First-principles data

## organosilicate glass (SiCOH) with one methyl group to each Si (modelled as Si22C22O33H66), reaction Si-CH3 + HCl → Si-Cl + CH4 of one molecule with one Si-CH3 bond, at one 1.84 Å bond picked as typical, with the attacked Si bonded to 3 O and 1 C, and the leaving C to 3 H and 1 Si at angles of 109°, 112° and 112° to the bond
transition-state theory on r²SCAN+rVV10 results
remark: not checked against measurements; the glass is a bond-switching model; no tunnelling or back reaction
decadic logarithm of the kinetic prefactor in s⁻¹ with the zero-point vibrational term at 25 °C: 12.1
log10 of the reaction rate constant k in s⁻¹ at 400 °C, starting from the molecular precursor state beside the bond: -3.4
log₁₀ k_eff (effective rate per bond in s⁻¹, equilibrium with 1 bar gas, 400 °C): -6.8
decadic logarithm of the kinetic prefactor in s⁻¹ with the zero-point vibrational term at 400 °C: 12.2
log10 of the reaction rate constant k in s⁻¹ at 900 °C, starting from the molecular precursor state beside the bond: 3.3
log₁₀ k_eff (effective rate per bond in s⁻¹, equilibrium with 1 bar gas, 900 °C): -1.4

## zincblende GaAs (F-43m), magnesium-for-gallium substitution, q = -1, without phonon-carrier scattering
HSE06 (partly with r²SCAN force constants) + T-matrix and Boltzmann transport results
remark: the same calculation in r2SCAN missed its lab check on dopants that give free carriers; the defect's scattering is probably a little low
lattice thermal conductivity at 300 K for a defect concentration of 1 × 10¹⁷ cm⁻³: 46.2 W/m·K
κ_ph (T = 300 K, n_def = 1 × 10¹⁸ cm⁻³): 46.0 W/m·K
κ_ph (T = 300 K, n_def = 1 × 10¹⁹ cm⁻³): 44.2 W/m·K
lattice thermal conductivity at 300 K for a defect concentration of 1 × 10²⁰ cm⁻³: 33.6 W/m·K
lattice part of the thermal conductivity at 300 K with 1 × 10²¹ defects per cm³: 15.5 W/m·K

## reduced-density amorphous InGaZnO4 (ρ = 5.53 g cm⁻³), In atom (bonded to 5 O; 3.96 Å from the defect) at an O vacancy holding two H (charge +2; as one H on metal and a hydroxyl; the missing O was bonded to 2 In and 2 Zn; nearest metals In at 1.9 Å, In at 2.1 Å, Zn at 2.4 Å, Zn at 3.1 Å and Ga at 3.6 Å)
DFT-r2SCAN results
remark: such values missed their lab check, which had only other elements; a learned potential made the glass
C_Q(¹¹⁵In): 300 MHz
asymmetry parameter η of the electric field gradient tensor: 0.45

## polar Pca2_1 Hf0.5Zr0.5O2(001) slab between the (110) faces of two tungsten electrodes shorted together, 8 cation planes thick, ordered alloy, bcc W strained to fit the film, abrupt single-domain model, polarization counted from cubic fluorite, with 1/6 O added for each outermost cation at its top interface, at the bottom electrode
PBEsol with a finer k-mesh on r²SCAN+rVV10 geometries results
remark: the same calculation in r2SCAN+rVV10 missed its lab check; includes any change in the interface's bonding
change in electron Schottky barrier height on polarization reversal (P away from minus toward the electrode): -0.25 eV

## near-interface N vacancy in Al2O3/GaN(0001), depth 0.9 Å in GaN, interface 2 = N-polar (000-1) GaN meeting Al2O3, 1 Al + 3 Ga nearest neighbours
DFT-HSE06 results
remark: one site in one model; this method missed its lab check
isotropic 69Ga hyperfine splitting constant of the atom bearing the most spin density, in the 0 charge state: 2442.0 MHz

## the reaction SiF3N(CH3)2* → N(CH3)2* + SiF3* on Si-terminated C49-TiSi2(021) (axes a < c < b)
optB88-vdW//rev-vdW-DF2 results
remark: the same calculation in rev-vdW-DF2 missed its lab check; DFT didn't follow the whole path
energy barrier for the surface reaction from the adsorbed initial state: 0.75 eV
E_a,app (from the gas-phase reactant): 0.12 eV

## Pt (Fm-3m), N migration by the interstitial mechanism
DFT-r2SCAN results
remark: this method missed its lab check on diffusivities; run without spin, though r2SCAN would give the crystal moments
classical energy barrier to three-dimensional migration (no ZPE): 1.79 eV
migration energy for three-dimensional diffusion including zero-point energy: 1.75 eV

## single Ru adatom at the triangular-microfacet B-type step edge of Ru(0001), Mg-substituted at every third edge site
transition-state theory on r²SCAN+rVV10 with PBEsol's prefactor results
remark: this method missed its lab check on barriers; the adatom is metastable, as it's lower once it enters or rearranges the surface; the program warned about an electronic state; functionals disagree on its spin; the slab's magnetism may be an artefact; the added element's arrangement is assumed
rate constant k(25 °C) per path for terrace hops: 340 s⁻¹
rate constant k(100 °C) per path for terrace hops: 35000 s⁻¹
rate constant k(250 °C) per path for terrace hops: 6.7e+06 s⁻¹
rate constant k(400 °C) per path for terrace hops: 1.3e+08 s⁻¹

## Ge(111), with one Cl on each top Ge atom, etch step (*Ge)GeCl3 → *GeCl + GeCl2(g) (GeCl2 leaving; once the site has reacted with 2 HCl), 1.25 nm² cell
r²SCAN+rVV10 results
remark: includes the strain of a crowded layer
new Ge–Cl bond length in the product: 2.21 Å

## the gas-phase reaction [Ga(OiPr)]2 → 2 Ga(OiPr)
a collision-limit estimate on ωB97M(2)//PBE0-D3(BJ) results
remark: not checked against measurements
upper-limit estimate of log10(k_∞ / s⁻¹) at T = 200 °C: 6.4
upper-limit estimate of log10(k_∞ / s⁻¹) at T = 300 °C: 8.8
upper-limit estimate of log10(k_∞ / s⁻¹) at T = 400 °C: 10.4

## HfSiO4 (I41/amd), phosphorus-for-silicon substitution, N↑ − N↓ equivalent to 1 μB at q = 0 and 0 μB at q = -1
HISS results
remark: one charge is never the lowest (negative U); it has rearranged away from the named sites; such values missed their lab check
vertical emission energy for radiative capture of an electron by the defect in charge state 0: 0.07 eV
vertical defect-to-conduction-band transition energy, initial charge -1: 5.94 eV
vertical emission energy for radiative hole capture at charge state -1: 2.27 eV
Franck-Condon photoionization energy for hole release from charge 0: 8.14 eV

## the reaction C2H5* + O* → C2H4* + OH* on Cu(111)
harmonic transition-state theory on RPBE//rev-vdW-DF2 results
log10 of the forward rate coefficient in s⁻¹ per surface site at 200 °C, for unit coverages of the reactants: 8.0
log10 of the forward rate coefficient in s⁻¹ per surface site at 300 °C, for unit coverages of the reactants: 8.9
log10 of the forward rate coefficient in s⁻¹ per surface site at 400 °C, for unit coverages of the reactants: 9.5
log₁₀(k_−1/s⁻¹), reverse step, per site with θ = 1 for each reacting adsorbate, T = 300 °C: 5.1

## Si(100)-(2×1), with one OH and one H on each dimer, and every OH on the same side of the row, F atom (bonded to Si of the surface; one of 2 alike) of reacted F2 (split into 2 × F (on Si)), coverage 0.85 per nm²
r²SCAN on r²SCAN+rVV10 geometries results
remark: other products may be lower
Bader charge on F in the ground state: -0.85 e
QTAIM charge of F in the presence of the core hole, including the hole's charge: -0.04 e
adsorbate Bader electron gain in the core-hole state (overstates charge transfer): 0.21
range of initial-state F 1s core-level shifts among like atoms (max − min): 0.29 eV

## SiI3OH adsorbate on a Mo/Si-terminated (110) slab of tetragonal MoSi2
r²SCAN+rVV10//rev-vdW-DF2 results
remark: the same calculation in rev-vdW-DF2 missed its lab check on binding energies
ΔG of adsorption at 200 °C and a pressure of 10 Pa, harmonic adsorbate model: -1.47 eV
ΔG of adsorption at 300 °C and a pressure of 10 Pa, harmonic adsorbate model: -1.19 eV
ΔG of adsorption at 400 °C and a pressure of 10 Pa, harmonic adsorbate model: -0.91 eV

## gaseous SnHMe2, name: hydridodimethyltin
ωB97X-D3(BJ) results
ZPVE: 2.130 eV

## amorphous HfO2 with 6.7 F/nm², ligand transfer F* + SiCl2(CH3)2 → Cl* + SiFCl(CH3)2, which hands Cl to a top Hf atom (originally bonded to 5 F and 1 O), 1.19 nm² supercell
transition-state theory on r²SCAN+rVV10 results
remark: this method missed its lab check on barriers; a higher saddle may lie on the way; one patch of a glass that a learned potential made; the barrier may be largely the molecule's release from another site; the surface is metastable, as it has a lower form
log10 of the rate of passing over the activation barrier in s⁻¹ per available site, gas reactant at 1 Torr, 150 °C: -2.3
log10 of the rate of passing over the activation barrier in s⁻¹ per available site, gas reactant at 1 Torr, 250 °C: -1.9
log10 of the rate of passing over the activation barrier in s⁻¹ per available site, gas reactant at 1 Torr, 350 °C: -1.6
log10 of the surface reaction rate constant in s⁻¹ at 150 °C, from the adsorbed state: -1.6
log10 of the surface reaction rate constant in s⁻¹ at 250 °C, from the adsorbed state: 0.9
log10 of the surface reaction rate constant in s⁻¹ at 350 °C, from the adsorbed state: 2.5